Simulation summary

formula, symmetry, case, expt., theory, remark, calculated energy gap [eV]
Al6CdZn2W3, No. 69, -, -, vdW-DF3-opt2, -, 0.00
AgHg2InS4, I-42m, "+3% uniaxial strain along [001], other dimensions held", -, HSE06 hybrid DFT, -, 0.89
In2AlMgSr2, No. 8, under uniaxial strain of +1.5% in the [010] direction, -, HSEsol+SOC, -, 0.00
Hg2MgS3, No. 156, -, -, CAM-B3LYP, -, 3.49
Sc6SiGeC2, No. 225, -, -, HSE06 hybrid DFT, -, 0.00
AlInZn3, No. 186, -, -, GGA-PBEsol, -, 0.00
Ga2PSb, P-4m2, -, -, LC-ωPBE, -, 5.24
GaRbGeCl6, No. 149, -, -, GGA-PBEsol, -, 2.73
HfAgNiAl, P63mc, -, -, HSE06 hybrid DFT, -, 0.00
PdSrSiGe2, No. 42, -, -, TPSS, -, 0.00
Y2PdZnO6, R-3, -, -, HSE06 hybrid DFT, -, 3.40
Al4Ga2Ba, No. 65, -, -, r2SCAN+SOC, -, 0.00
ordered In0.4Al0.6N, No. 166, under an applied pressure of 2.5 GPa, -, r2SCAN meta-GGA, -, 3.02
CaLa2TiO6, C2/m, -, -, B3PW91, -, 5.06
HgS, No. 225, with the lattice vectors of PbS, "unstrained HgS (cinnabar (alpha), P3121): band gap = 2.1 eV (direct)", r2SCAN meta-GGA, -, 0.00
Cd2HgSSe2, No. 156, -, -, HSE06 hybrid DFT, -, 0.82
SnSrP2O8, No. 12, -, "SnSrP2O8 (phase not stated): optical gap = 3.76 eV (UV absorption edge, UV-Vis absorption)", GGA-PBEsol, -, 3.74
Al4NAs2Sb, No. 82, -, -, HSEsol+SOC, -, 0.57
WTi, No. 129, -, -, SG4, -, 0.00
Ga2ZnHf, No. 12, -, -, N12, -, 0.00
AuHg2AlS4, I-42m, -, -, OFR2, doubtful: the gap is so narrow that the bands may be crossed or inverted, 0.02
HgCd3S2Se2, No. 160, -, -, DD-r2SCANH, -, 1.20
SnPb2SSe2, No. 164, -, -, BEEF-vdW, -, 0.35
Mo, -, -0.8% biaxial strain parallel to (110), "unstrained Mo (Im-3m): band gap = 0 eV (a metal, no gap)", HSE06 hybrid DFT, -, 0.00
Ga2ZnCa, No. 63, -, -, HSE06 hybrid DFT, -, 0.00
Pb7Sn3, C2/m, -2% biaxial strain in the (001) plane, -, HSE06 hybrid DFT, -, 0.00
ordered Si0.5Ge0.5, No. 156, -, "Si0.5Ge0.5 (alloy, amorphous): optical gap = 1.43 eV (film, hydrogenated a-Si,Ge:H, about 50 at.% Ge, magnetron sputtered, Tauc plot)", HSE06 hybrid DFT, -, 1.01
Al3InP2As2, No. 8, -, -, HSE06 hybrid DFT, -, 2.14
CsRbPdF4, Pmmm, -, -, LC-ωPBE, -, 10.08
dolomite CaMgC2O6, R-3, -, -, HSE06 hybrid DFT, -, 7.19
TiMo2RuN4, P-3m1, -, -, r2SCAN+SOC, -, 0.00
LiSiNO, No. 160, -, -, B1WC, -, 5.53